First-principles data

According to DFT-r2SCAN, Zr4PtAl (I422) has an unscreened intraband plasma energy of 2.60 eV, a smallest principal Drude plasma energy ħω_p of 1.90 eV, an energy of the lowest-lying plasmon of 16.22 eV, a localized surface plasmon resonance quality factor −ε_1/ε_2 at 633 nm of 0.47, a fraction of incident sunlight absorbed by an opaque specimen of 35 % and a VLT (10 nm film) of 27 %.
At the DFT-r2SCAN level, BaAu11Zn (C2/m, no. 12) shows an unscreened intraband plasma energy of 4.94 eV, a smallest principal Drude plasma energy ħω_p of 4.52 eV, a localized surface plasmon resonance quality factor −ε_1/ε_2 at 633 nm of 1.1, a fraction of incident sunlight absorbed by an opaque specimen of 32 %, a VLT (10 nm film) of 38 % and a spectral width of the hyperbolic regime of 0.00 eV.
At the DFT-r2SCAN level, Ag4Zn3Al (P4/mmm, no. 123) shows an unscreened intraband plasma energy of 8.18 eV, a smallest principal Drude plasma energy ħω_p of 7.81 eV, an energy of the lowest-lying plasmon of 10.53 eV, a localized surface plasmon resonance quality factor −ε_1/ε_2 at 633 nm of 0.68, a fraction of incident sunlight absorbed by an opaque specimen of 22 % and a VLT (10 nm film) of 22 %.
At the DFT-r2SCAN level, Pd9InSn2 (P4/mmm, no. 123) shows an unscreened intraband plasma energy of 3.73 eV, a smallest principal Drude plasma energy ħω_p of 3.51 eV, a localized surface plasmon resonance quality factor −ε_1/ε_2 at 633 nm of 0.34, a fraction of incident sunlight absorbed by an opaque specimen of 37 %, a VLT (10 nm film) of 17 % and a spectral width of the hyperbolic regime of 0.00 eV.
According to DFT-r2SCAN, HfCrAl5 (P4/mmm) has an unscreened intraband plasma energy of 5.25 eV, a smallest principal Drude plasma energy ħω_p of 5.01 eV, an energy of the lowest-lying plasmon of 16.78 eV, a fraction of incident sunlight absorbed by an opaque specimen of 44 %, a VLT (10 nm film) of 26 % and a spectral width of the hyperbolic regime of 0.00 eV.
According to DFT-r2SCAN, TaW5 (Cmmm, no. 65) has an unscreened intraband plasma energy of 6.48 eV, a smallest principal Drude plasma energy ħω_p of 6.35 eV, a localized surface plasmon resonance quality factor −ε_1/ε_2 at 633 nm of 0.04, a fraction of incident sunlight absorbed by an opaque specimen of 38 %, a VLT (10 nm film) of 20 % and a spectral width of the hyperbolic regime of 0.00 eV.
At the DFT-r2SCAN level, Rh8Zn (I4/mmm, no. 139) shows an unscreened intraband plasma energy of 4.89 eV, a smallest principal Drude plasma energy ħω_p of 4.79 eV, an energy of the lowest-lying plasmon of 8.67 eV, a localized surface plasmon resonance quality factor −ε_1/ε_2 at 633 nm of 0.95, a fraction of incident sunlight absorbed by an opaque specimen of 20 % and a VLT (10 nm film) of 12 %.
At the DFT-r2SCAN level, Y2Rh4In3 (Cmce, no. 64) shows an unscreened intraband plasma energy of 2.60 eV, a smallest principal Drude plasma energy ħω_p of 2.30 eV, an energy of the lowest-lying plasmon of 13.09 eV, a localized surface plasmon resonance quality factor −ε_1/ε_2 at 633 nm of 0.18, a fraction of incident sunlight absorbed by an opaque specimen of 40 % and a VLT (10 nm film) of 25 %.
According to DFT-r2SCAN, Ag6Se2F (C2/m, no. 12) has an unscreened intraband plasma energy of 2.30 eV, a smallest principal Drude plasma energy ħω_p of 1.62 eV, a threshold photon energy ħω_ib for interband absorption of 0.39 eV, a fraction of incident sunlight absorbed by an opaque specimen of 63 %, a VLT (10 nm film) of 39 % and a spectral width of the hyperbolic regime of 0.17 eV.
At the DFT-r2SCAN level, Ca2ZnGa (P4/mmm) shows an unscreened intraband plasma energy of 4.74 eV, a smallest principal Drude plasma energy ħω_p of 4.02 eV, an energy of the lowest-lying plasmon of 11.14 eV, a localized surface plasmon resonance quality factor −ε_1/ε_2 at 633 nm of 0.64, a fraction of incident sunlight absorbed by an opaque specimen of 32 % and a VLT (10 nm film) of 37 %.
According to DFT-r2SCAN, Hf2RhPt (Cmcm, no. 63) has an unscreened intraband plasma energy of 4.05 eV, a smallest principal Drude plasma energy ħω_p of 1.83 eV, an energy of the lowest-lying plasmon of 14.73 eV, a fraction of incident sunlight absorbed by an opaque specimen of 46 %, a VLT (10 nm film) of 27 % and a spectral width of the hyperbolic regime of 0.09 eV.
At the DFT-r2SCAN level, Hf4Zn3Ga (Pmm2) shows an unscreened intraband plasma energy of 4.44 eV, a smallest principal Drude plasma energy ħω_p of 2.88 eV, an energy of the lowest-lying plasmon of 16.60 eV, a localized surface plasmon resonance quality factor −ε_1/ε_2 at 633 nm of 0.06, a fraction of incident sunlight absorbed by an opaque specimen of 46 % and a VLT (10 nm film) of 39 %.
According to DFT-r2SCAN, Ni2Rh (Immm, no. 71) has an unscreened intraband plasma energy of 6.11 eV, a smallest principal Drude plasma energy ħω_p of 5.54 eV, a localized surface plasmon resonance quality factor −ε_1/ε_2 at 633 nm of 0.57, a fraction of incident sunlight absorbed by an opaque specimen of 26 %, a VLT (10 nm film) of 15 % and a spectral width of the hyperbolic regime of 0.00 eV.
According to r2SCAN+rVV10, Ra4AsBr4 (C2/m, no. 12) has an unscreened intraband plasma energy of 1.99 eV, a smallest principal Drude plasma energy ħω_p of 1.21 eV, an energy of the lowest-lying plasmon of 1.21 eV, an above-plasmon transparency window width of 0.97 eV, a fraction of incident sunlight absorbed by an opaque specimen of 81 % and a VLT (10 nm film) of 87 %.
According to DFT-r2SCAN, CaNiCu (Cm, no. 8) has an unscreened intraband plasma energy of 3.61 eV, a smallest principal Drude plasma energy ħω_p of 2.95 eV, an energy of the lowest-lying plasmon of 8.07 eV, a localized surface plasmon resonance quality factor −ε_1/ε_2 at 633 nm of 0.34, a fraction of incident sunlight absorbed by an opaque specimen of 41 % and a VLT (10 nm film) of 32 %.
According to DFT-r2SCAN, MoCrNi2 (I4/mmm, no. 139) has an unscreened intraband plasma energy of 3.13 eV, a smallest principal Drude plasma energy ħω_p of 2.96 eV, an energy of the lowest-lying plasmon of 15.18 eV, a localized surface plasmon resonance quality factor −ε_1/ε_2 at 633 nm of 0.04, a fraction of incident sunlight absorbed by an opaque specimen of 35 % and a VLT (10 nm film) of 11 %.
According to DFT-r2SCAN, ZrNbPd (P4/nmm) has an unscreened intraband plasma energy of 4.17 eV, a smallest principal Drude plasma energy ħω_p of 3.96 eV, an energy of the lowest-lying plasmon of 10.38 eV, a localized surface plasmon resonance quality factor −ε_1/ε_2 at 633 nm of 0.03, a fraction of incident sunlight absorbed by an opaque specimen of 40 % and a VLT (10 nm film) of 21 %.
According to DFT-r2SCAN, Li2Ti2Ir2GaSi (P-4m2, no. 115) has an unscreened intraband plasma energy of 2.68 eV, an energy of the lowest-lying plasmon of 0.78 eV, an above-plasmon transparency window width of 0.00 eV, a fraction of incident sunlight absorbed by an opaque specimen of 56 %, a VLT (10 nm film) of 16 % and a spectral width of the hyperbolic regime of 0.00 eV.
At the DFT-r2SCAN level, LiBaIn (I4/mmm, no. 139) shows an unscreened intraband plasma energy of 2.14 eV, a smallest principal Drude plasma energy ħω_p of 0.74 eV, an energy of the lowest-lying plasmon of 9.24 eV, a localized surface plasmon resonance quality factor −ε_1/ε_2 at 633 nm of 0.31, a fraction of incident sunlight absorbed by an opaque specimen of 49 % and a VLT (10 nm film) of 35 %.
According to DFT-r2SCAN, Ti2Co3Si2 (R3m) has an unscreened intraband plasma energy of 1.59 eV, an energy of the lowest-lying plasmon of 18.59 eV, a fraction of incident sunlight absorbed by an opaque specimen of 51 %, a VLT (10 nm film) of 18 %, a spectral width of the hyperbolic regime of 0.00 eV and an average interband contribution to Im(ε) in the 800–2500 nm range of 11.
At the DFT-r2SCAN level, MgPt (Pm-3m, no. 221) shows an unscreened intraband plasma energy of 7.57 eV, an energy of the lowest-lying plasmon of 15.59 eV, a localized surface plasmon resonance quality factor −ε_1/ε_2 at 633 nm of 0.77, a fraction of incident sunlight absorbed by an opaque specimen of 26 %, a VLT (10 nm film) of 26 % and an average interband contribution to Im(ε) in the 800–2500 nm range of 19.
At the DFT-r2SCAN level, La5Ru2Bi (I4/mcm, no. 140) shows an unscreened intraband plasma energy of 2.12 eV, a smallest principal Drude plasma energy ħω_p of 1.84 eV, an energy of the lowest-lying plasmon of 11.25 eV, a fraction of incident sunlight absorbed by an opaque specimen of 47 %, a VLT (10 nm film) of 25 % and a spectral width of the hyperbolic regime of 0.00 eV.
According to DFT-r2SCAN, ScTi3Ru4 (Pmmm) has an unscreened intraband plasma energy of 4.98 eV, a smallest principal Drude plasma energy ħω_p of 4.50 eV, an energy of the lowest-lying plasmon of 10.94 eV, a fraction of incident sunlight absorbed by an opaque specimen of 44 %, a VLT (10 nm film) of 11 % and a spectral width of the hyperbolic regime of 0.00 eV.
According to DFT-r2SCAN, Sc2Sn3Bi (I41/amd, no. 141) has an unscreened intraband plasma energy of 4.05 eV, a smallest principal Drude plasma energy ħω_p of 2.67 eV, an energy of the lowest-lying plasmon of 14.41 eV, a localized surface plasmon resonance quality factor −ε_1/ε_2 at 633 nm of 0.26, a fraction of incident sunlight absorbed by an opaque specimen of 35 % and a VLT (10 nm film) of 22 %.